Simulation summary

We ran r2SCAN on LaAgS2O8 (P-1) and found that its shortest S–O distance is 1.47 Å, its shortest Ag–O distance is 2.48 Å and its shortest La–O distance is 2.53 Å.
We ran r²SCAN+U+rVV10 on TiCs3Br6 (C2/c) and found that its shortest Ti–Br distance is 2.61 Å and its shortest Cs–Br distance is 3.57 Å.
We ran r²SCAN+rVV10 on ScAgTe2 (P-421m) and found that its shortest Ag–Te distance is 2.81 Å and its shortest Sc–Te distance is 2.92 Å.
When Zn8RhMg3 (R3m) is calculated with r2SCAN, the NN Zn–Zn separation is 2.47 Å, the shortest Mg–Zn distance is 2.81 Å and the shortest Rh–Zn distance is 2.88 Å.